## the reaction Ru(acac)2(CO)2(g) + 5 H2(g) → Ru(s) + 6 CO(g) + 6 CH4(g), acac: acetylacetonate
CCSD(T) with measured sublimation enthalpies results
reaction enthalpy at 298 K: -0.41 eV

## reaction 2 AlH3(N(CH3)3)(g) + MoO2Cl2(g) → Mo(s) + 2 AlCl(g) + N(CH3)3(g) + HCN(g) + 2 CO(g) + 7 H2(g)
ωB97M(2) with measured sublimation enthalpies results
remark: the same calculation in ωB97M-V missed its lab check
reaction enthalpy at 298 K: 5.36 eV